Simulation summary

- HgNbSeS2, sheet: DFT-PBEsol ionization potential 5.99 eV